First-principles data

Compound; Symmetry; System; Functional; Result
L21 GaCo2Nb(110); -; 6.2 Å film; r²SCAN; "density of states within about 0.2 eV of the Fermi energy 0.678 states/eV per atom; spin polarization ratio near the Fermi energy -12.48 %"
Ca4Sn2N; -; (001) film, about 7 Å thick (on the ordered crystal's own axes), with Cd for the outermost Ca; GGA-PBEsol; density of states within about 0.2 eV of the Fermi energy 0.368 states/eV per atom
Co-Pt-Cu compound CoPtCu2; P4mm; (110) surface, 3.8 Å film; HISS; "density of states within about 0.2 eV of the Fermi energy 0.308 states/eV per atom; max. atomic spin moment m_s 2.499 μ_B"
V-W compound V2W; P-3m1; (10-10) surface, 7.3 Å film; DFT-LDA; density of states within about 0.2 eV of the Fermi energy 1.301 states/eV per atom
tin selenide (Sn2Se3); R-3m; nanosheet, 1 layer; r2SCAN+D3(BJ); density of states within about 0.2 eV of the Fermi energy 0.339 states/eV per atom
nickel gold tin antimonide (Ni2AuSn2Sb2); R-3m; -; SG4; density of states within about 0.2 eV of the Fermi energy 0.510 states/eV per atom
zirconium titanium palladium telluride (Zr2TiPdTe8); Pm; nanosheet, 2 layers; TM; density of states within about 0.2 eV of the Fermi energy 0.328 states/eV per atom
Mg-Ag-In compound MgAg2In; Fm-3m; (110) surface, 9.4 Å film; MS-B86bl; density of states within about 0.2 eV of the Fermi energy 0.282 states/eV per atom